First-principles data

According to r2SCAN+rVV10, anatase-type TiO₂ doped with 1 Ti-site B and 1 O-site F per 8 formula units (lowest-energy config. found, stress σ = 0, s.g. P1, ideal anatase axes a ≤ b) (remark: not checked against measurements) has a lattice parameter a of 3.776 angstrom, a unit cell parameter b of 3.790 angstrom, a c of 9.421 angstrom, a unit-cell volume per formula unit (V/Z) of 33.69 Å3 and a greatest deviation of any interaxial angle from 90° of 1.6 deg.
According to transition-state theory on optB88-vdW//r2SCAN+rVV10, (cyclopentadienyl)tris(dimethylamido)hafnium adsorbed on a full inhibitor layer of acetylacetone (enol) (bound by Hacac → C5H7O2* + ½ H2; 2.5 per nm²) on pristine Ru(0001) (1.57 nm² surface unit cell) (remark: not checked against measurements; with estimated vibrations) has an activation energy of non-dissociative desorption at 250 °C (Arrhenius) of 1.10 eV, a base-10 logarithm of the rate constant for desorption of the intact molecule in s⁻¹ at 150 °C of 6.0, a base-10 logarithm of the rate constant for desorption of the intact molecule in s⁻¹ at 250 °C of 8.5 and a base-10 logarithm of the rate constant for desorption of the intact molecule in s⁻¹ at 350 °C of 10.2.
At the rev-vdW-DF2//r2SCAN+rVV10 level, the reaction H(g) → H(surface) on initially unpassivated AlN(10-10) with hydrogen adsorbed to an areal density of 8.6 atoms/nm² (surface unit cell of 0.93 nm²) (remark: not checked against measurements) shows an avg. reaction energy, zero to current coverage of -3.25 eV.
According to r2SCAN, oxygen-site carbon paired with oxygen-site carbon in alpha-quartz silica (charge 0, atom: C with 1 C at 1.39 Å and 2 Si at 1.87 to 1.89 Å, part of the defect) has a ground-state Bader charge of C of -1.30 e.
According to PBEsol + Boltzmann transport with a constant mean free path, B2 TiRe (relaxed using the r2SCAN functional) (remark: not checked against measurements) has a transverse orbital magnetoresistance Δρ/ρ at Bλ = 100 T nm (averaged over three axes) of 0.36 %, a transverse orbital magnetoresistance Δρ/ρ at Bλ = 1000 T nm (averaged over three axes) of 12 %, an orbital Δρ/ρ (B ∥ I, three-axis average, Bℓ = 100 T nm) of 0.076 % and an orbital Δρ/ρ (B ∥ I, three-axis average, Bℓ = 1000 T nm) of 1.8 %.
At the r2SCAN level, cubic calcium fluoride (CaF₂) (Fm-3m) (fluorite structure, uniaxial tension along [100], all other stress components relaxed) (remark: past the first instability in r2SCAN) shows a transverse strain ε_[010] under an applied tensile strain of 42.5% of -1.1 %, a transverse strain ε_[010] under an applied tensile strain of 45% of -0.6 %, a transverse strain ε_[010] under an applied tensile strain of 47.5% of -0.1 %, a transverse strain ε_[010] under an applied tensile strain of 50% of 0.4 %, a transverse strain ε_[010] under an applied tensile strain of 52.5% of 1.0 % and a transverse strain ε_[010] under an applied tensile strain of 55% of 1.6 %.
According to r2SCAN, boron-site cobalt in hexagonal zirconium diboride (ZrB₂) (P6/mmm) has a Bader charge on Co of -0.96 e, a Co magnetic moment of 0.0 Bohr magnetons, a relaxation volume of 8.9 Å3 and a closest Co-B contact of 1.94 angstrom.
At the HSE06 ΔSCF on r2SCAN geometries level, an O atom (neighbours Zn at 1.92 Å (which has 4 O), Zn at 1.95 Å (4 O), In at 2.15 Å (6 O); 2.3 Å from the defect) at an O vacancy (charge +2; the missing O was bonded to 2 In, 1 Ga and 1 Zn; nearest metals In at 1.9 Å, Zn at 2.0 Å, Ga at 2.4 Å, In at 2.6 Å and Zn at 3.2 Å) in amorphous InGaZnO_x (In/Ga/Zn molar ratio 1/1/4) (remark: not checked against measurements; a learned potential made the glass; without the cell's charged background, about 0.2 eV higher per unit of positive charge) shows an O 1s core-level shift (CLS) from the mean O binding energy in the pristine film of -0.04 eV.
According to optB88-vdW//rev-vdW-DF2, the surface reaction Zn(C₂H₅)Cl_ads → Zn(C₂H₅)_ads + Cl_ads on single-crystal Co(0001) (remark: the same calculation in rev-vdW-DF2 missed its lab check; no saddle, as the path falls straight to the products; a reactant or product has no intact minimum) has an E_a,app along the proposed path (gas-phase reactant as reference) of -1.60 eV.
At the HSE06 level, wurtzite-type AlN containing O at 6.25% of anion sites and charge-balancing cation vacancies at 2.08% of cation sites (monodomain state, Al₄₇N₄₅O₃ cell at its equilibrium lattice parameters) (remark: not checked against measurements) shows a piezoelectric stress coefficient e33 of 1.49 C m⁻², a piezoelectric stress coefficient e31 of -0.65 C m⁻², a piezoelectric stress coefficient e15 of -0.33 C m⁻² and an e31,eff of a substrate-clamped thin film of -1.10 C m⁻².
According to DD-PBE0, N on O's site in amorphous In-Zn oxide (In:Zn = 2:1) (at an O site originally bonded to Zn at 1.96 Å, Zn at 2.04 Å, In at 2.13 Å, In at 2.20 Å) (remark: a learned potential made the glass; not checked against measurements, and a related check on crystals missed; one site in one model) has a reaction energy E_r for occupying the vacant O site from ½N₂ (charge state going from 0 to -1, electron chemical potential at the CBM, negative if downhill) of 0.69 eV and a reaction energy E_r for occupying the vacant O site from ½N₂ (charge state going from +2 to -1, electron chemical potential at the CBM, negative if downhill) of 0.75 eV.
According to r2SCAN+rVV10, pseudomorphic Al on bare MgO(100) (1 monolayer) has a work function of 3.72 eV, a shortest distance between the first layer and substrate O atoms of 2.17 angstrom, a Bader charge per atom in the first layer of 0.09 e and a magnitude of the topmost atomic layer's Hirshfeld magnetic moment per atom (spin only) of 0.00 Bohr magnetons.
At the ωB97M(2)//PBE0-D3(BJ) level, the gas-phase reaction Pd(dmamp)2 → Pd(dmamp) + dmamp (dmamp: 1-dimethylamino-2-methyl-2-propoxo) (remark: not checked against measurements; far from the other functionals) shows a BDE_298 of 440.6 kJ/mol.
At the r2SCAN+rVV10 level, an isolated slab with 5 metal-atom layers built from bulk P21/c HfO₂ in the (-111) orientation (1 × 3 O removed and 1 × 2 N added per 44 Å² of each surface) (remark: not checked against measurements; the k-mesh can miss a band edge) shows an electron affinity from the bulk CBM, averaged over both surfaces of 2.37 eV.
According to r2SCAN+rVV10, the reaction [CH2O]* + Mo(PhEt)2 → [CH2O]Mo(PhEt)* + PhEt (Mo(PhEt)2 = bis(ethylbenzene)molybdenum) at a full inhibitor layer of trimethoxy(propyl)silane (bound by Si(nPr)(OMe)3 → SiC5H13O2* + CH2O* + ½ H2; 2.0 per nm²) on bare W(110) (1.48 nm² cell) (remark: not checked against measurements) has a reaction energy between isolated reactants and isolated products of 1.23 eV.
At the DD-PBE0 on HSE06 geometries level, a substitutional zinc atom paired with a substitutional zinc atom in silicon-I (charge -1, spin 1/2, about C2h symmetry, nucleus: Si with 4 Si at 2.35 to 2.36 Å, 3.81 Å from the atom with the most spin, mean of 4 alike) (remark: probably depends on the cell's size) shows an atomic spin population (Voronoi partitioning) of 0.016 electrons.
At the r2SCAN level, one excess H2O in molecular or dissociated (2 OH) form in a-InGaZnO₄ with its density lowered to 4.75 g/cm³ (at a site beside a void where it rests at charge 0 as two hydroxyls, with O bonded to Zn at 2.03 Å, Zn at 2.07 Å, In at 2.20 Å, and O bonded to Zn at 1.95 Å, In at 2.19 Å) (remark: a learned potential made the glass; not checked against measurements, and a related check on crystals missed; one site in one model; includes a lasting rearrangement of the glass) shows a ΔE(molecule → 2 OH) of -0.28 eV.
According to scalar-relativistic r2SCAN, an isolated pair of neutral C and Sb atoms (lowest electronic state found, spin-unrestricted) has a number of unpaired electrons (n_α − n_β) at r = 1.8 Å of 1.
At the rev-vdW-DF2 on r2SCAN+rVV10 geometries level, one Au atom on free-standing pristine monolayer GaSe (remark: not checked against measurements; may not be converged; a trap on the path costs more to leave) shows an energy barrier for passing through the monolayer from the landing site of 0.92 eV.
At the PBE0-D3(BJ)/SMD//B3LYP-D4 level, the aqueous cleavage of the Si-H bond of Si(OSiH3)3-H (a cluster model of silicon's native oxide) by HF with H3O⁺ (associative route in 1 M pre-associated etchant with 3 extra explicit solvent waters) (remark: this method missed its lab check) shows a Gibbs energy change ΔG for forming the prereaction complex from the separated reactants at 25 °C of 38.8 kJ/mol, a ΔG(separated reactants → TS1) for Si-F formation with 2 H transfers at 25 °C of 77.4 kJ/mol, a Gibbs free energy change for forming the intermediate adduct from the separated reactants at 25 °C of 72.0 kJ/mol, a Gibbs free energy ΔG at 25 °C of the second transition state, in which the Si–H bond breaks and hydrogen is transferred, referenced to infinitely separated reactants of 97.6 kJ/mol and a relative free energy of the product complex (PC) at 25 °C, with the sum of the isolated reactants set to zero of -60.5 kJ/mol.
According to HSE06 ΔSCF on r2SCAN+rVV10 geometries, a C atom (bonded to 3 H and In; one of 3 alike) of intact adsorbed InMe3 on clean MgO(100) slab (surface coverage 0.71 nm⁻²) (remark: not checked against measurements) has a C 1s core-level shift relative to C bonded to 3 H and In in gas-phase InMe3 of -1.39 eV.
According to ωB97X-D3(BJ), gaseous Cu(acac)(CO)⁻ (doublet, anion of: (acetylacetonato)(carbonyl)copper) (remark: the ion is at best metastable) has a net atomic charge of copper in the Hirshfeld scheme of 0.23 e, a Hirshfeld charge of the acetylacetonate ligand of -0.63 e, a total Hirshfeld charge of the carbon monoxide ligand of -0.59 e, a Hirshfeld spin population on the Cu atom of 0.22, a Hirshfeld spin population on the acetylacetonato ligand of 0.03 and a Hirshfeld fragment spin population ρ_spin of the carbonyl ligand of 0.75.
At the r2SCAN + one-dimensional multiphonon theory with HSE06 coupling level, a vacancy of N next to interstitial H in wurtzite GaN (P63mc) (net spin 0 μB at charge +2 and 1 μB at charge +1) (remark: one charge is never the lowest (negative U); one vibration describes it poorly; from an extrapolated curve; near or past the s-wave limit, so it only shows fast capture; such values missed their lab check badly, and real capture can be far faster) shows a direct MPE electron capture cross section at 300 K (initial charge +2) of 2.6e-14 cm².
According to CCSD(T)//PBE0-D3(BJ), the gas-phase reaction BCl2(StBu) → BCl2(SH) + Me2C=CH2 (remark: not checked against measurements) has a single-step barrier height in enthalpy at 298 K of 226.2 kJ/mol.